compound & space group & case & theory & remark & result \\
\hline
amorphous InGaZnO_x (In/Ga/Zn molar ratio 3/1/1) & - & O atom (bonded to 4 In; 2.99 Å from the defect) (the higher in coupling of 2 such) at interstitial H (charge -1; as H on metal; nearest metals In at 2.0 Å, In at 2.0 Å, In at 2.8 Å, In at 2.9 Å and In at 3.0 Å) & DFT (r2SCAN) & such values missed their lab check; a learned potential made the glass; usually not the lowest form at this charge; includes a lasting rearrangement of the glass & electric quadrupole coupling constant C_Q of the O-17 nucleus 2.65 MHz; quadrupolar asymmetry parameter ηQ 0.42 \\
B solute at the hcp Ru Σ7 (0001) twist grain boundary & - & solute coverage of one atom per 1.33 nm² & DFT (r2SCAN) & this method missed its lab check & impurity segregation energy at the preferred site with respect to an interstitial position in bulk Ru (negative = exothermic) -1.34 eV \\
the reaction CH2CHCCH* → CH2CHCC* + H* on Al/Rh-terminated RhAl(110) & - & - & RPBE//rev-vdW-DF2 & - & reaction barrier measured from the adsorbed reactant 0.98 eV; transition-state energy referenced to the vapor-phase reactant -0.21 eV \\
180° domain wall on the (010) plane of Pca2_1 Hf0.375Zr0.625O2 & - & tetragonal order parameter reversed, polar layers in phase, local symmetry Pbca, one randomly generated arrangement with 168 sites & r2SCAN on r2SCAN+rVV10 geometries & not checked against measurements & domain wall energy -17 mJ/m²; mean barrier for the wall to move one step, held flat (with oxygen crossing the cation plane) 238 mJ/m² \\
β-phase Si3N4 (0001) facet with areal densities [Si-H] = 6.0 nm⁻² and [NH] = 6.0 nm⁻² & - & Mo(CO)6 adsorbed, surface cell area 1.50 nm² & HSE06-D3(BJ)//r2SCAN+rVV10 & not checked against measurements & adsorption energy for molecular (undissociated) adsorption, negative if favourable -0.59 eV \\
gas-phase oxidative-addition pathway from RhCl(PF3) + N2H4 to Rh(NH2)2Cl(PF3) & - & - & PBE0-D3(BJ) on a saddle from the learned potential OrbMol-v2 & not checked against measurements; DFT didn't confirm this saddle & electronic energy of the transition state for step 2 of 2 on the singlet pathway relative to the separated reactants -19.0 kJ/mol \\
oxygen vacancy near the a-SiO2/a-InGaZnO4 interface (model 2) & - & 5.4 Å into the amorphous SiO2 from interface 1, total charge 0, reaction: Si-Si + HCl → Si-Cl + H-Si & DFT (r2SCAN) & one path at one site in one model; may include a change elsewhere in the stack; not checked against measurements & EIS − E(site⁰) − E(HCl, gas) -0.17 eV; ETS relative to neutral site + HCl(g) 1.49 eV; final-state energy relative to the isolated neutral site and gas-phase HCl 0.10 eV \\
alpha-Al2O3 & R-3c & beryllium on the aluminum site, q = +3, Be relaxed off-site, no electron–phonon scattering, defect density 1e20 cm⁻³ & PBEsol (partly with r2SCAN force constants) + T-matrix and Boltzmann transport & the same calculation in r2SCAN missed its lab check on dopants that give free carriers; the defect's scattering is probably a little low & average inverse relaxation time for phonon-defect scattering at 2 THz (force-constant change ΔK only) 2.0 ns⁻¹; average inverse relaxation time for phonon-defect scattering at 3 THz (force-constant change ΔK only) 12 ns⁻¹; average inverse relaxation time for phonon-defect scattering at 4 THz (force-constant change ΔK only) 110 ns⁻¹; average inverse relaxation time for phonon-defect scattering at 6 THz (force-constant change ΔK only) 180 ns⁻¹; average inverse relaxation time for phonon-defect scattering at 8 THz (force-constant change ΔK only) 210 ns⁻¹; average inverse relaxation time for phonon-defect scattering at 12 THz (force-constant change ΔK only) 240 ns⁻¹ \\
WO3 & P21/c & As on O's site, on the 4e site with 2 W neighbours at a mean 1.91 Å & DD-RSH-CAM & this charge state isn't settled & closest arsenic–oxygen distance, charge state +5 1.80 Å; displacement of As from the lattice site in charge state +5 2.56 Å \\
melt-quenched amorphous InGaZnO4 (quench rate 3 K/ps) & - & O atom (bonded to 3 In and 1 Zn at 2.05 to 2.23 Å), pristine, quenched model 4 & r2SCAN with semicore states & such values missed their lab check; a learned potential made the glass & electric quadrupole coupling constant C_Q of the O-17 nucleus 2.21 MHz \\
α-quartz SiO2 & P3221 & C on O's site next to Ge on Si's site, charge -1, spin 1/2, about C1 symmetry, nucleus: Si with 3 O at 1.63 to 1.65 Å and 1 C at 1.76 Å, 1.76 Å from the atom with the most spin & r2SCAN on HSE06 geometries & the isotropic part lacks core polarization & isotropic ²⁹Si hyperfine parameter A_iso 46.1 MHz; anisotropic part b of the silicon-29 hyperfine interaction (where A∥ = a + 2b) -3.09 MHz \\
hydroxylated rutile SnO2(110), with 4.7 terminal OH and 4.7 bridging OH per nm² & - & inhibitor layer of (dimethylamino)trimethylsilane (bound by SiMe3(NMe2) + H* → SiC3H9* + C2H7N), surface cell area 1.29 nm², 0.8 molecules nm⁻² & r2SCAN+rVV10 & this layer may not form & absolute energy of the slab's highest occupied level (vs. vacuum) -6.86 eV; vacuum-referenced conduction band minimum (CBM) of the slab -5.11 eV \\
loss of one F atom from adsorbed SiF4 to the surface, forming SiF3* and F*, on Si-terminated Mo3Si(110) & - & - & r2SCAN+rVV10//rev-vdW-DF2 & the same calculation in rev-vdW-DF2 missed its lab check & reaction barrier measured from the adsorbed reactant 0.80 eV; transition-state energy referenced to the vapor-phase reactant 0.52 eV \\
isolated slab with 6 metal-atom layers built from bulk P21/c ZrO2 in the (-111) orientation & - & 2 Zr replaced by Y in the middle of the film, with 1 O vacancy, per 44 Å² cell, no adsorbates & one-shot HSE06 on r2SCAN+rVV10 orbitals and geometries & not checked against measurements; the k-mesh can miss a band edge & ionization potential (IP) at the face with the higher vacuum level 7.61 eV; ionization energy of the surface with the lower vacuum level 7.20 eV; higher-vacuum-level-side electron affinity 2.90 eV; electron affinity relative to the lower of the film's two vacuum levels 2.50 eV; calculated electronic band gap (counting any surface states) 4.70 eV \\
perovskite SrTiO3 & - & (111) film clamped to the lattice of SrNbO3, space group Cc, pseudocubic axes a ≤ b ≤ c & r2SCAN+rVV10 & not checked against measurements & unit-cell dimension a 3.959 Å; unit-cell dimension b 3.963 Å; c-axis lattice constant 3.963 Å; unit-cell volume per formula unit (V/Z) 62.11 Å3; average bond angle at anions shared by neighboring octahedra 170.4 °; maximum absolute deviation of the lattice angles α, β, γ from 90° 1.7 ° \\
As2Se3 & C2/m & zinc at an interstitial site & DD-RSH-CAM & a lower state may be missing; this method missed its lab check & (2+/0) thermodynamic transition level above the valence band edge 0.51 eV; (2+/0) thermodynamic transition level below the conduction band edge 0.43 eV \\
amorphous HfO2 with 6.7 OH per nm² & - & reaction O-H* + Hf(NMe2)4 → O-Hf(NMe2)3* + HNMe2 (Hf(NMe2)4 = tetrakis(dimethylamido)hafnium) at a full inhibitor layer of chlorotrimethylsilane (bound by SiMe3Cl + H* → SiC3H9* + HCl; 2.5 per nm²), less one molecule per cell,, 1.19 nm² cell, gas at 10 Pa & transition-state theory on r2SCAN+rVV10 & not checked against measurements; from a constrained structure, not a true saddle; one patch of a glass that a learned potential made; with estimated vibrations & log10 of the prefactor of the reaction from the adsorbed state in s⁻¹ at 250 °C 9.9; log k (base 10, k in s⁻¹) for the surface reaction from the adsorbed state at 250 °C 11.3; log10 of the reverse rate constant in s⁻¹ at 250 °C 11.4; log10 of the reaction probability at 250 °C 0.0 \\
native oxide of Co metal (wurtzite CoO(0001) model, 5.7 bridging OH groups per nm²) & - & reaction O-H* + Hf(NMe2)4 → O-Hf(NMe2)3* + HNMe2 (Hf(NMe2)4 = tetrakis(dimethylamido)hafnium) at a full inhibitor layer of aniline (bound by aniline + OH* → C6H6N* + H2O; 3.6 per nm²), 1.40 nm² periodic slab, gas held at 10 Pa & transition-state theory on HSE06-D3(BJ)//r2SCAN+rVV10 & not checked against measurements; a product has no bond to the surface, and might desorb; a surface atom is drawn up, over an unknown barrier; with estimated vibrations & log10 of the reverse rate constant in s⁻¹ at 250 °C 4.6 \\
TiO2 with a rutile-type crystal structure & - & epitaxial (110) film, 0% in-plane biaxial strain, P42/mnm symmetry & r2SCAN+rVV10 & not checked against measurements & deformation energy vs. the unstressed lattice 0.0 meV per formula unit; average in-plane normal stress (positive in tension) 0.0 GPa \\
one adsorbed Pt atom on an Ni(110) substrate & - & - & RPBE & - & ΔEex (exchange with a surface atom) 0.024 eV \\
H abstraction from AlH(N(CH3)3)* by the Mo(110) surface giving Al(N(CH3)3)* + H* & - & - & harmonic transition-state theory on RPBE//rev-vdW-DF2 & - & log10 of the forward rate constant in s⁻¹ at 200 °C 12.7; log10 of the forward rate constant in s⁻¹ at 300 °C 12.8; log10 of the forward rate constant in s⁻¹ at 400 °C 12.8; lg(k_rev/s⁻¹) at 300 °C, site-normalised, unit coverages 10.9 \\
bare Rh(111) slab & - & C atom (bonded to 3 H and N, and to Rh of the surface) of intact adsorbed Ta(NMe2)5, adsorbed at a surface density of 1.01 × 10¹⁴ per cm² & r2SCAN+rVV10 & at best metastable, as a reacted form is lower & min. C-H bond distance 1.10 Å; longest C–H bond length 1.12 Å; d(C–N) 1.46 Å; C–Rh bond length to the surface 2.45 Å; height h above the top non-H atom of the adsorbate-free slab 2.3 Å \\
one Ga atom filling a single Ni vacancy 0.3 Å beneath the Ni/Si-terminated (111) facet of NiSi & - & lattice constants ordered b < a < c, gallium displaced from the site upon relaxation & RPBE on rescaled rev-vdW-DF2 geometries & the same calculation in rev-vdW-DF2 missed its lab check on pure metals & incorporation energy of Ga in place of Ni (Ga supplied by gaseous GaH3 minus 3/2 H2, removed atom added to the ferromagnetic Ni crystal) -0.42 eV; segregation energy relative to the equivalent site 4.0 Å below the surface (negative if this site is favored) -1.53 eV \\
P21/c Hf0.5Zr0.5O2 with 6.25% of the cations replaced by Y and 6.25% by Ta & - & fully relaxed, single Hf14Zr14Y2Ta2O64 SQS & hybrid DFT (HSE06) & not checked against measurements & mean high-frequency relative permittivity 4.39 \\
gas-phase dissociative electron attachment e⁻ + InMe(OSiMe3) → InMe + OSiMe3⁻ & - & - & B2GP-PLYP-D3(BJ)//ωB97X-D3(BJ) & not checked against measurements & thermodynamic threshold energy at 0 K -0.21 eV \\
GaN & P63mc & I2 stacking fault on (0001), 2% biaxial tensile strain in the plane & DFT (r2SCAN) & not checked against measurements & planar fault energy 62.4 mJ/m² \\
homogeneous gas-phase silylation step Rh(CH2CHCH2)(CO)2 + SiH4 → Rh(SiH3)(CO)2 + CH3CHCH2 & - & - & transition-state theory with Eckart tunneling on PBE0-D3(BJ)//ωB97X-D3(BJ) & not checked against measurements & log₁₀ of the rate coefficient in cm³ molecule⁻¹ s⁻¹ at 100 °C in the high-pressure limit -19.3; log₁₀ of the rate coefficient in cm³ molecule⁻¹ s⁻¹ at 200 °C in the high-pressure limit -18.0; log₁₀ of the rate coefficient in cm³ molecule⁻¹ s⁻¹ at 300 °C in the high-pressure limit -17.2; log₁₀ of the rate coefficient in cm³ molecule⁻¹ s⁻¹ at 400 °C in the high-pressure limit -16.5 \\
otherwise Br-passivated Si(001)-2×1 surface & - & reaction SiH2Cl2(g) → SiHCl2* + H* (dissociative adsorption) at the two atoms of one dimer (bare Si and bare Si), 2.36 nm² supercell & transition-state theory on HSE06-D3(BJ)//r2SCAN+rVV10 with a ωB97M-V cluster correction & r2SCAN+rVV10 missed its lab check on barriers & log k (base 10, s⁻¹) referenced to the adsorbed state, T = 800 °C 9.6; log k (base 10, s⁻¹) referenced to the adsorbed state, T = 1000 °C 10.0 \\
self-trapped holes (a peroxide at charge +2) in amorphous In-Ga-Zn oxide (In:Ga:Zn = 2:1:2) & - & charge +2, as a peroxide ion, with O bonded to Ga at 1.90 Å, Zn at 2.12 Å, and O bonded to Zn at 2.06 Å, Zn at 2.40 Å, In at 2.43 Å & DFT (r2SCAN) & a learned potential made the glass; the holes would rather be in the valence band & bond length d(O-O) 1.508 Å; largest harmonic vibrational wavenumber with only the defect atoms free to move 823 cm⁻¹; average net Bader charge on that O -0.71 e \\
4H-SiC & P63mc & titanium at an interstitial site, 4H polytype, charge +2, spin 1, about C3v symmetry, nucleus: Si with 4 C at 1.84 to 1.97 Å and 1 Ti at 2.52 Å, 2.52 Å from the atom with the most spin, mean of 3 alike & PBEsol on HSE06 geometries & the isotropic part lacks core polarization & isotropic ²⁹Si hyperfine parameter A_iso 5.09 MHz; anisotropic part b of the silicon-29 hyperfine interaction (where A∥ = a + 2b) 0.29 MHz \\
gas-phase electron-impact dissociative ionization e + WCl2 → WCl⁺ + Cl + 2e & - & - & PBE0-D3(BJ)//ωB97X-D3(BJ) & not checked against measurements; a ground state's spin is unsure & thermodynamic threshold energy at 0 K 12.47 eV \\
gas-phase reaction NbEt5 + NH3 → NbEt4(NH2) + C2H6 & - & - & CCSD(T)//PBE0-D3(BJ) & not checked against measurements & reaction enthalpy ΔHr at T = 298 K -101.2 kJ/mol \\